DFT results

| formula | space group | case | method | remark | result | measured |
|---|---|---|---|---|---|---|
| Ni2SiO4 olivine | - | - | DFT-r2SCAN | - | net spin moment 0.00 μ_B/atom | - |
| triclinic Y16CoSe15S16 | P1 | - | DFT-r2SCAN | the magnetic order is undecided | net spin moment 0.04 μ_B/atom | - |
| PtSe | P42/mmc | - | DFT-r2SCAN | - | net spin moment 0.00 μ_B/atom | - |
| tetragonal Pd6SnSb | P4/mmm | (201) surface plane | DFT-r2SCAN | - | O adsorption energy (r2SCAN) 1.484 eV; r²SCAN adsorption energy of OOH 4.01 eV; difference in adsorption energy (O minus OOH) at the r2SCAN level -2.53 eV | - |
| Bi7Si8BO28 | C2 | - | r2SCANh | - | V/N 13.3 Å^3/atom | - |
| rhombohedral ordered Hf0.5Ti0.5N | R-3m | tin dissolved at low concentration | DFT-r2SCAN | - | dilute heat of solution of Sn 4.46 eV; tin solution energy E_sol at saturation 4.46 eV; change in crystal volume on incorporating a single tin impurity 7.0 Å³ | - |
| orthorhombic Sr3Ni2Cu4P6 | Immm | - | r2SCAN+rVV10 | - | net spin moment 0.00 μ_B/atom | - |
| tetragonal ordered Ge0.5Si0.5S2 | I-4 | - | SCAN | - | E_f -0.57 eV/atom | - |
| monoclinic Zr5Mo | C2/m | (100) surface plane | DFT-r2SCAN | - | surface energy 1.37 J/m^2 | - |
| orthorhombic Gd2BeSi3 | Fmmm | (111) surface plane | DFT-r2SCAN | on (111), next to Be, Gd and Si | r2SCAN final-state (FS) energy of H2 split into neighbouring adsorbates -0.75 eV | - |
| hexagonal KCo2In9 | P6/mmm | - | r2SCAN+rVV10 | - | area fraction of {0001} facets in the Wulff shape 2 % | - |
| orthorhombic AgZn3InS5 | C222_1 | - | DD-RSH-CAM with spin-orbit coupling | - | theoretical E_gap 2.62 eV | - |
| tetragonal Fe3Pd13 | P4/mmm | - | DFT-r2SCAN | - | D_calc 11.07 g/cm3; E_compound − E_competing phases 14 meV/atom; cohesive energy 4.33 eV/atom; D(EF) 0.75 per eV per atom | - |
| orthorhombic Sc2Pt3Si5 | Cmc2_1 | - | DFT-r2SCAN | - | net spin moment 0.00 μ_B/atom | - |
| cubic ordered In0.875Ga0.125P | F-43m | (110) surface plane | band alignment in G0W0 (on r2SCAN's bands) | - | quasiparticle ionisation energy (IE) from G_0W_0 6.01 eV; electron affinity from one-shot GW 4.55 eV; E_CBM − E(H⁺/H₂) at pH 7 (G0W0, vacuum energy scale) -0.53 eV; hole driving force for water oxidation (G0W0, pH 7) 0.76 eV; limiting driving force for water splitting at pH 7 on the most stable surface (G0W0) -0.53 eV | - |
| hexagonal InTaS2 | P-6m2 | - | DFT-PBEsol | - | shear modulus G 31 GPa; Young's modulus 81 GPa | - |
| In4AsP3 | P-43m | interstitial Cl | r2SCAN+rVV10, against HSE06's band edges | - | donor ionisation energy (EC − ED) 0.26 eV; acceptor ionization energy 0.88 eV; deepest defect energy level (above the VBM or below the CBM, whichever is closer) 0.26 eV | - |
| trigonal AlGeSe3 | P-31m | (0001) surface plane | the study of adsorption in HSE06+D4 (starting from r2SCAN+rVV10's structures) | - | adsorption energy E_ads of CO calculated using HSE06 with the D4 dispersion correction -0.14 eV | - |
| LiNbO3-type ZnSnO3 | - | - | DFT-HSE06 | - | theoretical min. direct gap 3.21 eV; theoretical band gap including spin-orbit coupling 3.20 eV | band gap 3.4 eV |
| cubic Na3Pd20P6 | Fm-3m | (331) surface plane | DFT-r2SCAN | - | work function Φ 4.33 eV | - |
| orthorhombic Sc4Sb3Te | Cmmm | (010) surface plane | DFT-r2SCAN | - | surface energy 0.54 J/m^2 | - |
| AgCuIn2Sn2S8 | Imm2 | - | DFT-r2SCAN | - | B0 74 GPa | - |
| Co3In2O8 | C2/m | - | DFT-r2SCAN | - | B0 203 GPa | - |
| hexagonal Sc5Pt3 | P6_3/mcm | - | DFT-r2SCAN | - | D_calc 8.68 g/cm3; E_compound − E_competing phases 29 meV/atom; cohesive energy 5.72 eV/atom; D(EF) 0.91 per eV per atom | - |
| triclinic Sr8Ta15AsO48 | P1 | (11-1) surface plane | DFT-r2SCAN | - | surface energy 1.09 J/m^2 | - |
| orthorhombic BiMg2VO6 | Cmcm | face: (0 1 0) | a learned potential, on slabs that it relaxed and DFT didn't | - | area-weighted surface energy of the Wulff shape (MLIP-relaxed slabs, no DFT relaxation) 0.93 J/m^2; area fraction of the dominant facet family in the Wulff shape (MLIP-relaxed slabs, no DFT relaxation) 32 %; flatness of the Wulff construction from slabs optimized with a machine-learned interatomic potential and not with DFT 1.074; elongation of the Wulff polyhedron based on surface slabs relaxed by a machine-learned force field instead of DFT 1.2; Wulff particle sphericity Ψ (surface slabs relaxed by a machine-learning force field, not DFT) 0.94; {010} contribution to the surface area of the equilibrium crystal shape (ECS), from slabs optimized with an ML potential rather than DFT 0.00 % | - |
| monoclinic RbBiO2 | C2/c | (010) surface plane | r2SCAN+rVV10 | - | χ (semilocal DFT) 1.46 eV; IE (semilocal DFT) 3.78 eV | - |
| tetragonal AgCuHgGeTe4 | I-4 | - | DFT-r2SCAN | - | Young's modulus 48 GPa | - |
| tetragonal AgMg2AlSe4 | I-42m | - | DFT-HSE06 | - | theoretical E_gap 2.91 eV | - |
| orthorhombic CaCuGe3 | Cmmm | - | DFT-r2SCAN | - | V/N 19.2 Å^3/atom | - |
| tetragonal ordered CdTe0.75Se0.25 | I-42m | - | DFT-r2SCAN | - | net spin moment 0.00 μ_B/atom | - |
| monoclinic ordered In2Sn0.25Si1.75O7 | Cm | - | B3LYP | - | net spin moment 0.00 μ_B/atom | - |